dissociative electron ionisation of isolated Rh(CO)(PH$_3$) (products: Rh(PH$_3$), CO⁺, 2 e⁻) by r²SCAN-D4//ωB97X-D3(BJ) (remark: not checked against measurements) -> thermochemical threshold energy at 0 K 15.86 eV
MoO(OH)I$_2$* + H* → MoOI$_2$* + H$_2$O* step on the (321) surface of Mo by RPBE//rev-vdW-DF2 (remark: a bond is so stretched that an adsorbate may be little more than its pieces; the path may rise further; the barrier may be far too high, as the path may not begin at the reactant's lowest pose; only an estimate, as no saddle converged) -> activation barrier from the separately adsorbed reactants 2.11 eV
gas-phase reaction [Ge(OtBu)2]2 → 2 Ge(OtBu)2 by ωB97M(2)//PBE0-D3(BJ) (remark: not checked against measurements) -> dissociation enthalpy at 298 K 100.4 kJ/mol
the reaction Ru(chd)(CO)3* → Ru(CO)3* + chd* on Ru(10-11), chd: 1,3-cyclohexadiene by harmonic transition-state theory on RPBE//rev-vdW-DF2 (remark: a ligand is bound by another atom than usual; the saddle has no imaginary mode on a rigid slab; the barrier may be too low, as DFT didn't follow the whole path; an earlier saddle may be higher) -> log10 of the backward rate constant in s⁻¹ (300 °C, per site at unit coverages) 9.0
isolated neutral K–Zn diatomic system, zero of energy at infinitely separated atoms, lowest electronic state obtained by scalar-relativistic ωB97M-V (remark: not checked against measurements) -> interaction energy (0.2 Å apart) 10638.7 eV, interaction energy (0.25 Å apart) 6527.9 eV, interaction energy (0.3 Å apart) 4199.6 eV, interaction energy (0.35 Å apart) 2841.3 eV, interaction energy (0.4 Å apart) 2014.8 eV, interaction energy (0.45 Å apart) 1479.2 eV
hexagonal SiC (4H, P6₃mc) with 3.0×10²¹ Bi atoms/cm³ occupying 6.25% of the C positions, neutral dopant in a periodic supercell, hexagonal site with 4 Si neighbors, undoped r2SCAN lattice parameters, 3m site symmetry, without SOC by r2SCAN (remark: not checked against measurements; another form is close in energy, and other methods may prefer it; the conduction band edge is ill-defined) -> shift on doping of the fourth-lowest level into which the conduction band edge splits (minority spin) 0.214 eV, spectral weight of the fourth-lowest level into which the conduction band edge splits (minority spin) 13 %, shift on doping of the fifth-lowest level into which the conduction band edge splits (minority spin) 0.389 eV, spectral weight of the fifth-lowest level into which the conduction band edge splits (minority spin) 34 %
the reaction Al(CH3CH(CH2)CH3)Br* → AlBr* + CH3CH(CH2)CH3* on Al-terminated γ-TiAl(110) by RPBE//rev-vdW-DF2 (remark: this method puts whole depositions too far uphill) -> reaction energy (each species adsorbed separately) 0.24 eV
cubic Cu (Fm-3m), F_Cu + N_i defect complex, 108-site supercell, pair distance 2.62 Å, no shared host neighbors, N coordinated to 5 Cu by r2SCAN (remark: not checked against measurements) -> binding energy (positive if they attract) 0.337 eV